{"formula": "rock-salt HfN", "sg": "Fm-3m", "xc": "r2SCAN meta-GGA", "bulk modulus [GPa]": 284, "experiment": "bulk modulus = 306 GPa (rock salt)"}
{"formula": "palladium (111) on top of polar orthorhombic hafnia-structured hafnium oxide (210)", "xc": "r2SCAN+rVV10", "remark": "this method failed a lab check: a work of adhesion's change between two substrates", "work of separation [J/m²]": 1.49, "work of adhesion (at most twice the metal's surface energy) [J/m²]": 1.49, "contact angle [degrees]": 102}
{"formula": "Aea2 Si2CN4(100) on Ia-3 Lu2O3(100)", "xc": "r2SCAN+rVV10 with HSE06 band edges", "valence offset (film less substrate) [eV]": 0.672, "conduction offset (film less substrate) [eV]": 0.725}
{"formula": "Hf10NiSnSb4 (101)", "sg": "I422", "case": "no spin", "xc": "r2SCAN meta-GGA", "surface energy [J/m2]": 1.54}
{"formula": "palladium (001) on top of β-gallia-structured alumina (100)", "xc": "r2SCAN+rVV10 with HSE06 band edges", "electron barrier [eV]": 3.11}
{"formula": "Al0.625Ga0.375N–In0.0625Al0.9375N heterointerface, strained to Al0.625Ga0.375N (0001)", "xc": "HSE06 with spin–orbit coupling", "remark": "this method failed a lab check: barrier for holes", "hole barrier from the first layer into the second [eV]": 0.136}
{"formula": "rhombohedral KNdS2 (10-14)/cubic lead sulfide (100) junction", "xc": "r2SCAN+rVV10 with HSE06 band edges", "remark": "4f levels left out", "valence offset (film less substrate) [eV]": -1.59, "conduction offset (film less substrate) [eV]": 1.04}
{"formula": "ML platinum ditelluride on an AuIn2 (111) electrode", "xc": "r2SCAN+rVV10 with HSE06 band edges", "remark": "this method failed a lab check: a barrier's change between two contacts, against spectra", "electron barrier [eV]": 0.673, "hole barrier [eV]": -0.0216}
{"formula": "ML germanium monosulfide on a niobium nitride (100) electrode", "xc": "r2SCAN+rVV10 with HSE06 band edges", "remark": "the sheet didn't stay whole; this method failed a lab check: a barrier's change between two contacts, against spectra", "electron barrier [eV]": 0.629, "hole barrier [eV]": 1.77}
{"formula": "c-BN (111)A covered by MAX-phase Zr2InN (0001), coincidence cell 3", "xc": "r2SCAN+rVV10 with HSE06 band edges", "remark": "this method failed a lab check: a barrier's change between two metals on one substrate", "electron barrier [eV]": 3.00, "hole barrier [eV]": 2.79}
{"formula": "fcc rhodium (100) on a monoclinic hafnium oxide (10-1) substrate", "xc": "r2SCAN+rVV10", "remark": "this method failed a lab check: work of separation", "work of separation [J/m²]": 1.64}
{"formula": "F-43m CdS(110) on F-43m BeTe(110)", "xc": "r2SCAN+rVV10", "work of separation [J/m²]": 1.35, "shortest distance across [Å]": 2.07, "interface dipole [eV]": -0.130}